O-vacancy defect near the interface of an amorphous La2O3 film on amorphous HfO2, 1.3 Å from interface 1 in a-HfO2, coordinated by 3 Hf and 1 La; DFT-HSE06 (remark: one site in one model; a metastable level; a nearby site is lower; a lower state of another sort isn't counted; includes a wider rearrangement of the stack; this method missed its lab check; includes rebonding); unrelaxed trap level (+1 → 0, initial-state geometry) above the valence band top of amorphous La2O3: 4.39 eV; reorganization energy in the final charge state, q = +1 → 0: 0.98 eV; unrelaxed trap level (0 → +1, initial-state geometry) above the valence band top of amorphous La2O3: 2.26 eV; reorganization energy in the final charge state, q = 0 → +1: 1.15 eV; ΔQ (+1/0): 13.3 amu^½ Å